DFT results

At the r²SCAN+rVV10 level, pašavaite (Pd₃Pb₂Te₂) shows a total magnetic moment per atom of 0.0 μ_B/atom.
According to hybrid DFT (HSE06), SrBiO₂Br (Cmcm, #63) has a theoretical Eg of 4.3 eV.
According to DFT (r2SCAN), BaIn2Al2 (P4/nmm) (no spin) has a V/N of 27 Å3/atom.
According to DFT (r2SCAN), NbBe₂B₂ (I4/mmm, #139) has a total magnetic moment per atom of 0.0 μ_B/atom.
At the DFT (r2SCAN) level, NaLiAs₂S₄ (Pc, #7) shows a V/N of 22 Å3/atom.
According to r²SCAN+rVV10, zircon-type YVO₄ has a total magnetic moment per atom of 0.0 μ_B/atom.
At the PET-OMAD, quasi-harmonic to first order, on a structure that the potential relaxed and DFT didn't level, Sc₄MgRh₆Ge₆ (Im3̄m, #229) shows an αc (300 K, MLIP) of 10.8 10⁻⁶/K.
At the hybrid DFT (HSE06) level, CsCrSbO₆ (P2₁/m, #11) shows a theoretical minimum direct energy gap of 3.55 eV.
At the hybrid DFT (HSE06) level, TlSr₂BiS₄ (Cmmm, #65) shows a theoretical Eg of 1.1 eV.
At the a learned potential, harmonic, on a structure that the potential relaxed and DFT didn't level, LiYCSe (C2/m, #12) shows a frequency of the softest zone-centre optic mode with a machine-learning interatomic potential (negative when imaginary) of 83 cm⁻¹, a highest zone-centre mode wavenumber from an ML force field neglecting LO/TO splitting of 1497 cm⁻¹, a phonon ω_min over cell-doubling q (ML potential, < 0 if imaginary) of 41 cm⁻¹, a most negative phonon frequency (MLIP, 0 if no imaginary modes) of 0 cm⁻¹, a maximum phonon frequency (machine-learning potential) of 1497 cm⁻¹ and a MLIP-predicted mean phonon wavenumber of 304 cm⁻¹.
According to DFT (r2SCAN), K₂Li₃AlSe₄ (C222, #21) has a total magnetic moment per atom of 0.0 μ_B/atom.
According to a calculation of masses (PBEsol's bands fitted to HSE06's, without spin-orbit coupling), Ba2HfSnO6 (Fm-3m) (carriers: electrons) has a me* (HSE06, lightest direction) of 0.37 m0, a me* (HSE06, heaviest direction) of 0.37 m0, an electron density-of-states effective mass (HSE06) of 0.36 m0, an assured electron density-of-states effective mass (HSE06) of 0.36 m0, an electron Fermi-surface complexity factor calculated with the HSE06 hybrid functional of 1.0 and an assured electron Fermi-surface complexity factor Nv*K* at the HSE06 level of 1.0.
According to DFT (r2SCAN), SrRh₂Ga₂ (I4/mmm, #139) has a minimum over directions of the r2SCAN phonon-limited resistivity ρ at 300 K of 30.45 μΩ·cm, a resistivity anisotropy ρ_max/ρ_min (r2SCAN) of 1.04, a Ziman resistivity ρe-ph at T = 77 K (r²SCAN) of 5.73 μΩ·cm, a phonon-limited temperature coefficient of resistivity α (r2SCAN, 300 K) of 0.35 % per K, a Drude relaxation time at 300 K (r2SCAN) of 27.1 fs and a ħω_p (r²SCAN) of 2.41 eV.
According to r²SCAN+rVV10, AuSiP (P6₃mc, #186) has a V/N of 20 Å3/atom.
At the r²SCAN+rVV10 level, Li2Rh3AgBi3 (P63/mcm) shows a V/N of 18 Å3/atom.
At the r²SCAN, of the electrons alone, at long wavelengths level, Ba2SmTaO6 (Pn-3) shows an optical index n of 2.074 and an optical birefringence of 0.000.
At the hybrid DFT (HSE06) level, Sr₈Bi₄Ta₃SbO₂₄ (P1̄, #2) shows a heat of formation of -2.4 eV/atom.
At the r²SCAN+rVV10 with independent particles and HSE06's gap, at 589 nm level, rutile SnO₂ shows a birefringence Δn at 589 nm for a photon energy below the direct gap of 0.074 and a refractive index at 589 nm (for photon energies below the direct gap) of 1.97.
According to DFT (r2SCAN), KBiF₄ (Pmmn, #59) has a V/N of 17 Å3/atom.
At the r²SCAN+rVV10 level, ilmenite-type TiSnO₃ shows a hole effective mass in the heaviest direction of 0.66 m0, an energy separation between the highest and second-highest valence bands at the VBM k-point of 2.55 eV, a minimum interband spacing to the next-higher band over near-edge electron states of 0.07 eV, a minimum energy spacing between the highest and second-highest valence bands near the band edge of 2.44 eV and a mean in-plane effective mass of holes mh* of 0.39 m0.
At the a learned potential, harmonic, on a structure that the potential relaxed and DFT didn't level, GdMn₂H₆ (F4̄3m, #216) (element: H) shows a frequency of the softest zone-centre optic mode with a machine-learning interatomic potential (negative when imaginary) of -63 cm⁻¹, a highest zone-centre mode wavenumber from an ML force field neglecting LO/TO splitting of 1742 cm⁻¹, a phonon ω_min over cell-doubling q (ML potential, < 0 if imaginary) of -109 cm⁻¹, a most negative phonon frequency (MLIP, 0 if no imaginary modes) of -109 cm⁻¹ and a maximum phonon frequency (machine-learning potential) of 1768 cm⁻¹.
According to r²SCAN with independent particles and r²SCAN's gap, MgGeP2 (P-4m2) has an ion-clamped dielectric constant within the independent-particle approximation (IPA) of 9.38 and a spread in the absorption edge across light polarizations of 0.44 eV.
At the r²SCAN+rVV10 level, CsZr₂Se₄ (P2₁/m, #11) shows an ωp,mid/ωp,min of 10.0.
Experimentally, SiP2O7 (AIII, monoclinic, P21/c) has a density of 3.046 g/cm³ (single crystal, X-ray density, X-ray diffraction). According to DFT (r2SCAN), SiP₂O₇ (P6₃/m, #176) has a crystal density of 2.89 g/cc, an energy above the convex hull of competing phases of 6 meV/atom and an E_coh of 5.63 eV/atom.
At the r²SCAN+rVV10 level, LiZnSiPN₄ (Pc, #7) shows a total magnetic moment per atom of 0.0 μ_B/atom.
According to DFT-PBEsol, NaZr₂N₃ (C2/m, #12) has a V/N of 12 Å3/atom.
According to DFT (r2SCAN), Li5AsO5 (C2/m) has a high-frequency dielectric constant ε∞ (r2SCAN) of 3.15.
At the DFT (r2SCAN) level, DyMg₄CuAg₄ (P4mm, #99) shows a crystal density of 6.77 g/cc, an energy above the convex hull of competing phases of 40 meV/atom and an electronic DOS g(EF) of 0.37 per eV per atom.
According to DFT (r2SCAN), BaMgGe (P4/nmm, #129) has a heat of formation of -0.6 eV/atom.
According to r²SCAN+rVV10, Si2H2Te (P21/m) has a heat of formation of 0.0 eV/atom.
At the DFT (r2SCAN) level, MgCd(SCN)₄ (P2₁, #4) shows a total magnetic moment per atom of 0.0 μ_B/atom.
Measurements on Ca2Nb2O7 (P21) find a refractive index of 1.97 (single crystal, least principal value). At the r²SCAN, of the electrons alone, at long wavelengths level, Ca2Nb2O7 (Cc) shows an optical index n of 2.218 and an optical birefringence of 0.007.